DFT results

Ra2CaSeO6 (space group Fm-3m) | r2SCAN meta-GGA | nearest-neighbour Se–O distance: 1.83 Å | nearest-neighbour Ca–O distance: 2.33 Å | nearest-neighbour Ra–O distance: 2.96 Å
magnesium fluoride (space group I4<sub>1</sub>/amd) | r2SCAN meta-GGA | nearest-neighbour Mg–F distance: 1.97 Å
Ag<sub>5</sub>BiS<sub>4</sub> (space group Immm) | r2SCAN meta-GGA | nearest-neighbour Ag–S distance: 2.54 Å | nearest-neighbour Bi–S distance: 2.82 Å
AuFe<sub>4</sub>Nb (space group F-43m) | r2SCAN meta-GGA | NN Fe–Fe separation: 2.41 Å | nearest-neighbour Fe–Au distance: 2.85 Å | nearest-neighbour Nb–Fe distance: 2.85 Å
BaN<sub>7</sub>Zr<sub>5</sub> (space group Cmcm) | r2SCAN meta-GGA | nearest-neighbour Zr–N distance: 2.03 Å | nearest-neighbour Ba–N distance: 2.66 Å
C14H10CdN6O6 (space group C2/c) | r2SCAN+rVV10 | nearest-neighbour C–H distance: 1.08 Å | nearest-neighbour O–N distance: 1.23 Å | nearest-neighbour C–N distance: 1.32 Å | nearest-neighbour Cd–N distance: 2.39 Å
FeGa2Se4 (space group P-42m) | r2SCAN meta-GGA | nearest-neighbour Ga–Se distance: 2.43 Å | nearest-neighbour Fe–Se distance: 2.45 Å
AuF<sub>3</sub>O<sub>9</sub>S<sub>3</sub> (space group P2<sub>1</sub>/c) | r2SCAN+rVV10 | nearest-neighbour S–O distance: 1.41 Å | nearest-neighbour S–F distance: 1.53 Å | nearest-neighbour Au–O distance: 1.98 Å
LaSc5Rh4 (space group P4/mmm) | r2SCAN meta-GGA | nearest-neighbour Sc–Rh distance: 2.75 Å | NN La–La separation: 3.23 Å
Ca<sub>5</sub>N<sub>2</sub>Se<sub>2</sub> (space group C2/m) | r2SCAN meta-GGA | nearest-neighbour Ca–N distance: 2.32 Å | nearest-neighbour Ca–Se distance: 2.87 Å
Sr3Pt2In3 (space group C2/m) | r2SCAN meta-GGA | nearest-neighbour Pt–In distance: 2.67 Å | nearest-neighbour Sr–Pt distance: 2.95 Å | nearest-neighbour Sr–In distance: 3.38 Å
mu-Nb6Co7 (space group R-3m) | r2SCAN meta-GGA | NN Co–Co separation: 2.41 Å | NN Nb–Nb separation: 2.59 Å | nearest-neighbour Nb–Co distance: 2.68 Å